With r2SCAN+rVV10, we obtain for the reaction Ti-O + CH3OH → Ti-OCH3 + H-O of one molecule with one Ti-O bond in amorphous TiO2 (at one 1.97 Å bond picked as typical, with the attacked Ti bonded to 6 O, and the leaving O to 3 Ti at angles of 102° and 145° to the bond, with the molecule beside it, before it reacts) (remark: a learned potential made the glass; other bonds change too) a Bader charge of the attacked Ti of 2.36 e, a Bader charge of the leaving O of -1.14 e, a Bader charge of the molecule's O of -1.23 e and a Bader charge of the transferred H of 0.65 e.